First-principles data

crystal  functional  d_TS(ad–Hf), shortest, lowest-barrier hop [Å]  height above the topmost atom of the clean surface at the saddle point of the lowest-barrier hop [Å]  magnitude of the adatom's Hirshfeld spin moment at the transition state of the lowest-barrier hop [Bohr magnetons]
Ta adatom on Hf(0001)  PBEsol  2.66  1.95  1.45